With DFT (r2SCAN), we obtain for yttrium zirconium antimonide (YZrSb) (space group P4/nmm) (remark: without LO-TO splitting) a highest phonon wavenumber at q = 0 (without LO–TO splitting) of 234 1/cm.
Calculations on OsGaTl (space group I4mm) with AM05 yield a density of electronic states g(E) within roughly 0.2 eV on either side of the Fermi level of 0.240 states/eV per atom and a mean carrier speed at the Fermi energy of 4.805 10⁵ m/s.
With WC, we obtain for intermetallic CaYIr4 (space group F-43m) a density of electronic states g(E) within roughly 0.4 eV on either side of the Fermi level of 0.799 states/eV per atom.
With hybrid DFT (HSE06), we obtain for Cu2CdSiS2Se2 (space group Fmm2) (at 2 GPa) a V/N of 20.4 Å³ per atom.